Sr4PdPt3As4 (C2) | optB88-vdW (remark: doubtful: it includes the strain energy of another functional's geometry) | ΔH_mix relative to SrPtAs (I41md) and SrPdAs (I41md): -1.281 meV atom⁻¹